crystal & case & method & remark & E$_B$(Se 3d5/2) − E$_B$(Se 3d5/2 of Se bonded to 2 H in gas-phase H$_2$Se) [eV] & Se 3d5/2 BE shift, initial-state part (reference: Se bonded to 2 H in gas-phase H$_2$Se) [eV] & core-hole screening part of the Se 3d5/2 CLS relative to Se coordinated to 2 H in an isolated H$_2$Se molecule [eV] \\
\hline
hydroxylated ($\bar{1}$11) surface of monoclinic ZrO$_2$ with 4.5 bridging OH groups per nm² & Se atom (in HSe; bonded to H, and to Zr of the surface; accepting 2 H bonds from O) of reacted H2Se (split into HSe (on Zr) and H (on O)), adsorption density 0.75 nm⁻² & r2SCAN ΔSCF on r2SCAN+rVV10 geometries & not checked against measurements; other products may be lower & -3.63 & -1.35 & -2.28 \\